Computed values

SrGaAs [Pnma] by r2SCAN+rVV10 → energy of formation -0.96 eV/atom
K2VO(P2O7) [P4bm] by r2SCAN+U → energy of formation -2.57 eV/atom
CsNaS [P4/nmm] by r2SCAN+rVV10 → energy of formation -1.32 eV/atom
V$_{2}$O$_{3}$(SeO$_{4}$)$_{2}$ [C2/c] by r2SCAN → energy of formation -1.43 eV/atom
ordered W$_{0.5}$Mo$_{0.5}$ [Fd$\bar{3}$m] by r2SCAN → energy of formation 0.00 eV/atom
tetragonal lead tellurite by r2SCAN → energy of formation -1.22 eV/atom
thallium fluoride (TlF) [Pbcm] by r2SCAN+rVV10 → energy of formation -1.89 eV/atom; vs measured: formation enthalpy = -327 kJ/mol (orthorhombic, 298 K)
Mg$_{5}$CdS$_{6}$ [C2/m] by r2SCAN → energy of formation -1.51 eV/atom
KLiBeF$_{4}$ [P6$_{3}$] by r2SCAN → energy of formation -3.33 eV/atom
BaSrGeO4 [P212121] by r2SCAN → energy of formation -2.74 eV/atom
SrRhTeO$_{6}$ [P312] by r2SCAN → energy of formation -1.62 eV/atom
dicalcium aluminate (Ca$_{2}$Al$_{2}$O$_{5}$) [Fmmm] by r2SCAN → energy of formation -3.28 eV/atom; vs measured: Ca2Al2O5 (phase not stated): formation enthalpy = -707 kcal/mol (298 K)
zinc hypophosphite (Zn(H$_{2}$PO$_{2}$)$_{2}$) [Pmma] by r2SCAN+rVV10 → energy of formation -1.23 eV/atom
Ag$_{2}$CdSiSeS$_{3}$ [Cm] by r2SCAN → energy of formation -0.53 eV/atom
rutile nickel fluoride [P4$_{2}$/mnm] by r2SCAN+U → energy of formation -2.31 eV/atom; vs measured: formation enthalpy = -157.2 kcal/mol, or -2.272 eV/atom (298 K)
La3CoGaS7 [P63] by r2SCAN → energy of formation -1.84 eV/atom
KPrO2 [R-3m] by r2SCAN → energy of formation -2.79 eV/atom
PtB$_{2}$S$_{4}$O$_{16}$ [P$\bar{1}$] by r2SCAN+rVV10 → energy of formation -1.47 eV/atom
Sc3Sb2Te [P63/mmc] by r2SCAN+rVV10 → energy of formation -1.24 eV/atom
magnesium hexafluoroantimonate (MgSb$_{2}$F$_{12}$) [P$\bar{1}$] by r2SCAN+rVV10 → energy of formation -2.79 eV/atom
SrGa$_{2}$Te$_{4}$ [Cccm] by r2SCAN+rVV10 → energy of formation -0.88 eV/atom
scandium oxyfluoride (ScOF) [P2$_{1}$/c] by r2SCAN → energy of formation -4.01 eV/atom
Al2TeO6 [P42/mnm] by r2SCAN → energy of formation -2.38 eV/atom
LiSbF4 [P213] by r2SCAN → energy of formation -2.72 eV/atom
Ag2HgGeS4 [Pc] by r2SCAN → energy of formation -0.30 eV/atom
cubic cesium silver antimony chloride by r2SCAN+rVV10 → energy of formation -1.59 eV/atom
Sr2WO5 [C2/c] by r2SCAN → energy of formation -2.91 eV/atom
CrMo$_{2}$S$_{4}$ [C2/c] by r2SCAN → energy of formation -0.88 eV/atom
Pd$_{3}$S$_{8}$ [R$\bar{3}$] by r2SCAN → energy of formation -0.23 eV/atom
U(PO4)Cl [Cmcm] by r2SCAN+U → energy of formation -2.89 eV/atom
pyrochlore bismuth ruthenate by r2SCAN → energy of formation -1.23 eV/atom
lithium calcium silicate (Li$_{2}$CaSiO$_{4}$) [I$\bar{4}$2m] by r2SCAN → energy of formation -2.91 eV/atom